Simulation summary

CdSnS3, 2D sheet
functional: GGA-PBEsol
near-Fermi-level density of states (DOS, window half-width ≈ 0.2 eV): 0.321 states/eV per atom

L21 FeCo2Ge
functional: GGA-PBE
remark: doubtful
near-Fermi-level density of states (DOS, window half-width ≈ 0.2 eV): 0.725 states/eV per atom
spin polarization ratio near the Fermi energy: -47.18 %

HgSiN2 in P3m1, (11-20) plane strained biaxially by +2.4%, remaining dimensions unchanged
functional: GGA-PBEsol
remark: doubtful
near-Fermi-level density of states (DOS, window half-width ≈ 0.2 eV): 0.128 states/eV per atom

Si3GeSn2 in Imm2, ε_biax = -1% in the (001) plane
functional: LDA
remark: doubtful
near-Fermi-level density of states (DOS, window half-width ≈ 0.2 eV): 0.056 states/eV per atom